At the optB88-vdW level, a sheet of Ta2CSb2 (space group R-3m) (2 layers) shows an average DOS within approximately ±0.2 eV of the Fermi level of 0.426 states/eV per atom.

At the r2SCAN level, Te substituting for P (Te_{P}) in K3InP2 (space group C2/c, #15) (substitution level 1/8) shows a cell length a of 10.41 Å, a unit-cell parameter b of 14.75 Å, a unit-cell parameter c of 6.913 Å, an average bond length at the dopant site (2 nearest neighbors) of 3.160 Å and a ΔV/V (per-atom volumes) of 4.962 %.

According to HSE06, Ag2Cu2Al3 (space group R3m, #160) has an average DOS within approximately ±0.4 eV of the Fermi level of 0.223 states/eV per atom.

According to HSE03, CaMg5La4 (101) (space group P4/mmm, #123) (slab thickness = 15.4 Å) has an E_vac − EF of 2.93 eV.

At the MACE-MPA-0 (machine-learned potential) level, MgCd2Zn2Se5 (11-20) (space group R3m, #160) (slab thickness = 8.3 Å) shows a surface formation energy of 0.28 J/m^2.

At the r2SCAN level, As substituting for Sb (As_{Sb}) in RaCdSbF (space group P4/nmm, #129) (substitution level 1/8) shows a substitution energy E_sub of -0.15 eV.

According to rVV10, a neutral Cr-on-P antisite (9-fold site) in UCr6P4 (space group P-6m2) (33-atom cell, from the pure elements) (remark: doubtful: it includes the strain energy of another functional's geometry) has a formation energy of 2.36 eV.

According to r2SCAN, La8Al2Ge (010) (space group C2/m, #12) (slab thickness = 7.8 Å) has an average DOS within approximately ±0.2 eV of the Fermi level of 1.113 states/eV per atom.

At the HISS level, Mn2Co3Si (space group Cmmm, #65) shows an average DOS within approximately ±0.4 eV of the Fermi level of 0.382 states/eV per atom, a spin polarization near the Fermi level of -36.40 % and a max. atomic spin moment ms of 3.750 μB.

At the PBEsol level, P substituting for O (P_{O}) in MgHOF (space group Pnma, #62) (substitution level 1/8) shows a net magnetic moment of the simulation cell (spin only) of 1 μB.

At the PBEsol level, monoclinic cobalt metagermanate (001) (slab thickness = 4.9 Å) shows an ionisation energy of 5.38 eV.

At the PET-MAD-S 1.6 (machine-learned potential) level, Na2CdSiSe4 (space group I-4) shows an incompressibility of 27 GPa.